Crystal & Space group & Functional & Effective mass of electrons [m_0] \\
\hline
CaMgSe2 & R3m & HSE & 0.70 \\
AgReO$_4$ & No. 82 & GGA-PBEsol & 2.21 \\